According to DFT (r2SCAN), MgAcSi in P4/nmm, tetragonal has a volumetric mass density of 5.85 g/cc, a decomposition energy (negative if stable) of 8 meV per atom, a cohesive energy E_c of 3.81 eV atom⁻¹ and a total DOS at the Fermi energy of 0.28 per eV per atom. At the DFT (r2SCAN) level, CsCl-type GaRu shows a volumetric mass density of 10.52 g/cc, a decomposition energy (negative if stable) of 5 meV per atom, a cohesive energy E_c of 4.89 eV atom⁻¹ and a total DOS at the Fermi energy of 0.88 per eV per atom.